Formula  System  Method  Remark  Result
clean Si(001)-2×1  reaction P (second layer) + Si (top layer) → P (top layer) + Si (second layer) (direct exchange between the top two layers; the two bonded atoms swap places directly, with no adatom or vacancy to help), 2.36 nm² cell  transition-state theory on rev-vdW-DF2//r2SCAN+rVV10  not checked against measurements; a bare dimer is flat rather than buckled in some state; its electronic state is in doubt  log k (base 10, s⁻¹), 400 °C 3.5; log k (base 10, s⁻¹), 600 °C 5.8; log k (base 10, s⁻¹), 800 °C 7.2; log k (base 10, s⁻¹), 1000 °C 8.2
otherwise H-terminated Si(110)  reaction SiCl4(g) → SiCl3* + Cl* (dissociative adsorption) at two bonded surface atoms (bare Si and bare Si), 1.25 nm² supercell  transition-state theory on rev-vdW-DF2//r2SCAN+rVV10  r2SCAN+rVV10 missed its lab check on barriers  log10 of the rate coefficient in s⁻¹ for crossing the barrier out of the adsorbed state at 800 °C 10.1; log10 of the rate coefficient in s⁻¹ for crossing the barrier out of the adsorbed state at 1000 °C 10.4
otherwise unpassivated GaN(10-10) surface  reaction Ga(CH3)2* → GaCH3* + CH3* (decomposition of an adsorbed fragment; the group's CH3 moves to a surface Ga atom that is three or more bonds from its site, and its Ga atom bonds to a surface N atom that is two bonds from its site) at two bonded surface atoms (Ga-H and N-Ga(CH3)2), 1.32 nm² supercell  transition-state theory on HSE06-D3(BJ)//r2SCAN+rVV10  r2SCAN+rVV10 missed its lab check on barriers  log k (base 10, s⁻¹), 700 °C 11.3; log k (base 10, s⁻¹), 900 °C 11.5; log k (base 10, s⁻¹), 1100 °C 11.6
otherwise hydrogen-terminated Si(001) 2x1 surface  reaction I* + H* → HI(g) (recombinative desorption) at the two atoms of one dimer (Ge-I and Ge-H), 2.36 nm² supercell  transition-state theory on HSE06-D3(BJ)//r2SCAN+rVV10  r2SCAN+rVV10 missed its lab check on barriers; a lower path may exist; a spin crossing wasn't calculated  log k (base 10, s⁻¹), 400 °C -4.6; log k (base 10, s⁻¹), 600 °C -0.3; log k (base 10, s⁻¹), 800 °C 2.4; log k (base 10, s⁻¹), 1000 °C 4.3
hydroxylated bixbyite In2O3(111), OH_br density = 3.4 nm⁻² (br = bridging)  reaction O-H* + ZnCl2 → O-ZnCl* + HCl (first ligand exchange), 1.78 nm² supercell  transition-state theory on ωB97M-V//r2SCAN+rVV10  r2SCAN+rVV10 missed its lab check on barriers; the products lie above the transition state  log10 of the rate coefficient in s⁻¹ for crossing the barrier out of the adsorbed state at 100 °C -15.1; log10 of the rate coefficient in s⁻¹ for crossing the barrier out of the adsorbed state at 200 °C -8.9; log10 of the rate coefficient in s⁻¹ for crossing the barrier out of the adsorbed state at 300 °C -4.9; log10 of the rate coefficient in s⁻¹ for crossing the barrier out of the adsorbed state at 400 °C -2.1
α-cristobalite SiO2(101) slab terminated by 4.9 single Si–OH groups per nm² of surface  etch step (*O)3SiF + HF(g) + MeOH(g) → (*O)2SiF2 + *OH + CH3OH(g) (HF breaking the Si-O back bond, with MeOH as the proton's relay), cell area 1.63 nm²  transition-state theory on HSE06-D3(BJ)//r2SCAN+rVV10 with a ωB97M-V cluster correction  r2SCAN+rVV10 missed its lab check on barriers; the products lie above the transition state  common logarithm of the rate coefficient in s⁻¹ for crossing the barrier from the adsorbed state at 25 °C -14.7; common logarithm of the rate coefficient in s⁻¹ for crossing the barrier from the adsorbed state at 250 °C -3.3; common logarithm of the rate coefficient in s⁻¹ for crossing the barrier from the adsorbed state at 600 °C 2.8
Ge(100)-(2×1), with one Cl on each dimer atom  etch step (*Ge)GeCl3 → *GeCl + GeCl2(g) (GeCl2 leaving; once the site has reacted with 2 Cl2), 1.28 nm² cell  transition-state theory on r2SCAN+rVV10  this method missed its lab check on barriers; includes the strain of a crowded layer  base-10 logarithm of the rate constant over the barrier, in s⁻¹, at 25 °C 5.3; base-10 logarithm of the rate constant over the barrier, in s⁻¹, at 250 °C 8.5; base-10 logarithm of the rate constant over the barrier, in s⁻¹, at 600 °C 10.2
bare (-111) surface of monoclinic ZrO2  ligand transfer O* + NbF5 → O-NbF4* + F*, which hands F to a top Zr atom (originally bonded to 6 O), 1.33 nm² supercell  transition-state theory on RPBE//r2SCAN+rVV10  not checked against measurements; a higher saddle may lie on the way  log10 of the unimolecular rate constant in s⁻¹ at 150 °C, adsorbed state to transition state 7.6; log10 of the unimolecular rate constant in s⁻¹ at 250 °C, adsorbed state to transition state 8.6; log10 of the unimolecular rate constant in s⁻¹ at 350 °C, adsorbed state to transition state 9.2
pristine Mo(110) surface  reaction NMe2* → NMe* + CH3* (ligand's decomposition on a metal; following HNMe2 → NMe2* + H), 1.12 nm² supercell  transition-state theory on r2SCAN+rVV10  -  log k (base 10, s⁻¹), 100 °C -4.0; log k (base 10, s⁻¹), 200 °C -0.4; log k (base 10, s⁻¹), 300 °C 2.0; log k (base 10, s⁻¹), 400 °C 3.7
clean AlN(10-10) surface  reaction Sc (adatom) + Al (top layer) → Sc (top layer) + Al (adatom) (an adatom's exchange into the top layer), 1.23 nm² supercell  transition-state theory on RPBE//r2SCAN+rVV10  not checked against measurements  log k (base 10, s⁻¹), 1100 °C 7.7; log k (base 10, s⁻¹), 1350 °C 8.6; log k (base 10, s⁻¹), 1600 °C 9.2
β-Si3N4(0001) surface with 6.0 NH2/nm² and 6.0 NH/nm²  reaction Ru(chd)(CO)3 → Ru(chd)(CO)2* + CO (neutral ligand's displacement; chd = 1,3-cyclohexadiene), 1.50 nm² supercell  transition-state theory on rev-vdW-DF2//r2SCAN+rVV10  not checked against measurements; a lower path may exist  log10 of the rate coefficient in s⁻¹ for crossing the barrier out of the adsorbed state at 100 °C -7.3; log10 of the rate coefficient in s⁻¹ for crossing the barrier out of the adsorbed state at 200 °C -2.9; log10 of the rate coefficient in s⁻¹ for crossing the barrier out of the adsorbed state at 300 °C -0.1; log10 of the rate coefficient in s⁻¹ for crossing the barrier out of the adsorbed state at 400 °C 1.9
hydroxylated monoclinic HfO2(-111), with 2.3 terminal OH and 2.3 bridging OH per nm²  reaction O-H* + HfI4 → O-HfI3* + HI (first ligand exchange), 1.31 nm² cell  transition-state theory on rev-vdW-DF2//r2SCAN+rVV10  r2SCAN+rVV10 missed its lab check on barriers; a higher saddle may lie on the way; a lower path may exist; other bonds change too; the products lie above the transition state  log10 of the rate coefficient in s⁻¹ for crossing the barrier out of the adsorbed state at 100 °C 1.8; log10 of the rate coefficient in s⁻¹ for crossing the barrier out of the adsorbed state at 200 °C 4.1; log10 of the rate coefficient in s⁻¹ for crossing the barrier out of the adsorbed state at 300 °C 5.7; log10 of the rate coefficient in s⁻¹ for crossing the barrier out of the adsorbed state at 400 °C 6.8
hydroxylated hexagonal La2O3(0001), with 10.0 OH per nm²  reaction O-H* + O-HfCl3* → (O)2HfCl2* + HCl (later ligand exchange; following O-H* + HfCl4 → O-HfCl3* + HCl; the grafted Hf is bonded to one O and two OH of the surface), 1.20 nm² cell  transition-state theory on rev-vdW-DF2//r2SCAN+rVV10  r2SCAN+rVV10 missed its lab check on barriers; a lower path may exist; the products lie above the transition state; the saddle may be that of another motion  log k (base 10, s⁻¹), 100 °C -6.2; log k (base 10, s⁻¹), 200 °C -1.9; log k (base 10, s⁻¹), 300 °C 0.9; log k (base 10, s⁻¹), 400 °C 2.9
(0001) surface of ruthenium carrying 6.0 Cl per nm² on the terrace  etch step *RuOCl2 + *Cl → RuOCl3(g) (the Ru is an adatom, and takes Cl from the terrace), 1.01 nm² supercell  transition-state theory on rev-vdW-DF2//r2SCAN+rVV10  not checked against measurements; a structure isn't fully relaxed; its electronic state is in doubt; the products lie above the transition state  base-10 logarithm of the rate constant over the barrier, in s⁻¹, at 25 °C 9.7; base-10 logarithm of the rate constant over the barrier, in s⁻¹, at 250 °C 11.0; base-10 logarithm of the rate constant over the barrier, in s⁻¹, at 600 °C 11.7
clean Si(001)-(2×1) surface with a nearby As atom in the nearest equivalent top site without a bond to the reaction site  reaction GeH4(g) → GeH3* + H* (dissociative adsorption) at the two atoms of one dimer (bare Si and bare Si), 2.36 nm² supercell  transition-state theory on HSE06-D3(BJ)//r2SCAN+rVV10  r2SCAN+rVV10 missed its lab check on barriers  log10 of the rate coefficient in s⁻¹ for crossing the barrier out of the adsorbed state at 800 °C 10.8; log10 of the rate coefficient in s⁻¹ for crossing the barrier out of the adsorbed state at 1000 °C 11.0
clean Si(001)-(2×1) surface with a nearby Sb atom in the nearest equivalent top site without a bond to the reaction site  reaction Si2H6(g) → Si2H5* + H* (dissociative adsorption) at the two atoms of one dimer (bare Si and bare Si), 2.36 nm² supercell  transition-state theory on HSE06-D3(BJ)//r2SCAN+rVV10  r2SCAN+rVV10 missed its lab check on barriers  log10 of the rate coefficient in s⁻¹ for crossing the barrier out of the adsorbed state at 1000 °C 10.9